First-principles data

InGa3Se2S2 in P3m1, no. 156 by optB88-vdW (remark: without LO-TO splitting) => maximum zone-center phonon frequency (no LO-TO splitting) 317 cm⁻¹
RbBiO3 in Pm-3m, no. 221, -1.6% uniaxial deformation along [110] by PBE => volume per atom 16.6 Å^3/atom
In2FeNiO6 in C2/c by PBE+U => a-axis length 9.500 angstrom, cell length b 5.410 angstrom, cell length c 9.660 angstrom, conventional-cell β 114.4 degrees
Al3As2Sb in P3m1, no. 156, (11-20) plane strained biaxially by -4.5% by PET-OMat-S+D3(BJ) (machine-learned potential) (remark: without LO-TO splitting) => maximum zone-center phonon frequency (no LO-TO splitting) 396 cm⁻¹
fluorite-type SnO2 in Fm-3m, no. 225 by PBE (remark: doubtful) => electronic density of states near the Fermi level (within about 0.2 eV) 0.015 states/eV per atom
InGaB2N4 in P3m1, no. 156 by r2SCAN => lowest ω_opt(Γ) (< 0 if imaginary) 84.51 cm⁻¹
Al3P2As in P3m1, no. 156, shear strain of +6.75% between the [1-100] and [11-20] directions by GW (G₀W₀@LDA) => theoretical band gap E_g 1.30 eV
ZrGe2SiO8 in Imm2, no. 44 by r2SCAN => relative energy vs. Cmm2 ordering -4.699 meV per atom